First-principles data

## Ge2TcO6 (P21/c), (010) surface
DFT (r2SCAN) results
surface energy: 1.1 J/m²

## TlSbS<sub>2</sub>(10-14) slab (R-3m, #166)
r²SCAN+rVV10 results
surface energy: 0.3 J/m²

## SrCaVWO<sub>6</sub>(103) slab (P-1, #2)
DFT (r2SCAN) results
surface energy: 1.5 J/m²

## Fe<sub>3</sub>NbO<sub>6</sub>(11-1) slab (Cc, #9)
DFT (r2SCAN) results
remark: may be polar
surface energy: 1.1 J/m²

## B<sub>2</sub>O<sub>3</sub>(201) slab (Cc, #9)
DFT (r2SCAN) results
surface energy: 0.8 J/m²
experimental value: B2O3 (phase not stated): mean surface energy = 0.096 J/m² (solid)

## SrAuP(10-12) slab (P6<sub>3</sub>/mmc, #194)
DFT (r2SCAN) results
surface energy: 0.7 J/m²

## Nb<sub>2</sub>V<sub>4</sub>O<sub>9</sub>(11-1) slab (Cc, #9)
DFT (r2SCAN) results
remark: may be polar
surface energy: 1.5 J/m²

## Cr<sub>2</sub>GeN(011) slab (Cmcm, #63)
DFT (r2SCAN) results
surface energy: 1.2 J/m²